compound; space group; case; functional; remark; result
cubic titanium(IV) carbide; -; (111)-plane biaxial strain: +3%; PBEsol; doubtful; mean magnitude of the group velocity on the Fermi surface 5.226 10⁵ m/s
ZrWN; No. 156; -; PW91; doubtful: it includes the strain energy of another functional's geometry; enthalpy of formation -0.67 eV/atom
ordered Sc0.5In0.25Al0.25N; No. 123; -; PBEsol; -; "theoretical density 5.435 g cm⁻³; nearest-neighbor distance averaged over all atoms 2.104 Å; lattice constant a 3.144 Å; lattice constant c 8.895 Å; ⟨dNN⟩ (In site, 6-fold coordination) 2.289 Å"
MoCo3; No. 221; -; r²SCAN; -; net spin moment 0.29 Bohr magnetons per atom
Al8P7As; Cm; on the lattice of Ga8P7As; rSCAN; -; hole effective mass (harmonic mean over directions) 0.241 m₀
KEuHfCrO6; No. 216; -; HSE06; -; calculated band gap Eg 0.00 eV
RuTiO4; No. 65; -; HSE06; -; net spin moment 0.33 Bohr magnetons per atom
CsCl-type RuTi; -; -; r²SCAN; -; incompressibility 231 GPa